PBE0-D3(BJ) run on the gas-phase reaction TaCl4(OH) → TaCl3(OH) + Cl finished: enthalpy of bond dissociation at 298 K = 371.4 kJ/mol, ΔrS(298 K, 1 bar) = 147 J/(mol K)
PBE0-D3(BJ) run on gas-phase reaction SnCl3(NC4H8) → SnCl3 + NC4H8, NC4H8: pyrrolidino (remark: not checked against measurements) finished: enthalpy of bond dissociation at 298 K = 223.2 kJ/mol, ΔrS(298 K, 1 bar) = 183 J/(mol K)
CCSD(T)//PBE0-D3(BJ) run on gas-phase reaction PbH2 → PbH + H (remark: spin-orbit coupling is treated only roughly) finished: enthalpy of bond dissociation at 298 K = 210.3 kJ/mol
r2SCAN-D4//PBE0-D3(BJ) run on gas-phase reaction SiMe3(GeH3) → SiMe3 + GeH3 finished: enthalpy of bond dissociation at 298 K = 295.9 kJ/mol
r2SCAN-D4//PBE0-D3(BJ) run on gas-phase reaction BMe2(SiMe3) → BMe2 + SiMe3 (remark: not checked against measurements) finished: enthalpy of bond dissociation at 298 K = 321.8 kJ/mol
ωB97M(2)//PBE0-D3(BJ) run on gas-phase reaction SnH3(SMe) → SnH3 + SMe (remark: not checked against measurements) finished: enthalpy of bond dissociation at 298 K = 285.9 kJ/mol
ωB97M-V//PBE0-D3(BJ) run on gas-phase reaction MoEt5 → MoEt4 + Et finished: enthalpy of bond dissociation at 298 K = 115.6 kJ/mol, ΔrG (298 K, 1 bar) = 48 kJ/mol, ΔrG (500 K, 1 bar) = 4 kJ/mol, ΔrG (700 K, 1 bar) = -38 kJ/mol
ωB97M(2)//PBE0-D3(BJ) run on gas-phase reaction HfCl4(C2H4) → HfCl4 + C2H4 (remark: not checked against measurements) finished: enthalpy of bond dissociation at 298 K = 18.4 kJ/mol
ωB97M(2)//PBE0-D3(BJ) run on the gas-phase reaction HfFCl3 → HfCl3 + F (remark: not checked against measurements) finished: enthalpy of bond dissociation at 298 K = 655.5 kJ/mol
ωB97M(2)//PBE0-D3(BJ) run on gas-phase reaction TaI4 → TaI3 + I finished: enthalpy of bond dissociation at 298 K = 308.3 kJ/mol
ωB97M(2)//PBE0-D3(BJ) run on gas-phase reaction Hf(MeCp)2Me(OMe) → Hf(MeCp)2Me + OMe (remark: not checked against measurements) finished: enthalpy of bond dissociation at 298 K = 452.1 kJ/mol
PBE0-D3(BJ) run on the gas-phase reaction CuCp(SMe2) → CuCp + Me2S (remark: this method missed its lab check) finished: enthalpy of bond dissociation at 298 K = 164.2 kJ/mol, ΔrS(298 K, 1 bar) = 141 J/(mol K)
r2SCAN-D4//PBE0-D3(BJ) run on gas-phase reaction NHI2 → NI2 + H (remark: not checked against measurements) finished: enthalpy of bond dissociation at 298 K = 329.6 kJ/mol
CCSD(T)//PBE0-D3(BJ) run on gas-phase reaction Mo(NtBu)2(OH)2 → Mo(NtBu)2(OH) + OH (remark: not checked against measurements) finished: enthalpy of bond dissociation at 298 K = 423.2 kJ/mol
ωB97M-V//PBE0-D3(BJ) run on the gas-phase reaction Mo(MeCp)(CO)2(NO) → Mo(MeCp)(CO)(NO) + CO (remark: this method missed its lab check) finished: enthalpy of bond dissociation at 298 K = 198.0 kJ/mol, ΔrG (298 K, 1 bar) = 153 kJ/mol, ΔrG (500 K, 1 bar) = 120 kJ/mol, ΔrG (700 K, 1 bar) = 88 kJ/mol
PBE0-D3(BJ) run on gas-phase reaction GaH2(OMe) → GaH2 + OMe (remark: not checked against measurements) finished: enthalpy of bond dissociation at 298 K = 371.3 kJ/mol, ΔrS(298 K, 1 bar) = 155 J/(mol K)